When a Co_Zn center in wurtzite ZnO (charge 0, spin 3/2, about C3v symmetry, nucleus: Zn with 4 O at 1.97 to 1.98 Å, 3.21 Å from the atom with the most spin, mean of 3 alike) is calculated with r2SCAN on HSE06 geometries (remark: the isotropic part lacks core polarization), the isotropic ⁶⁷Zn hyperfine coupling a is 0.53 MHz and the axial ⁶⁷Zn hyperfine coupling b (A∥ = a + 2b) is 0.16 MHz.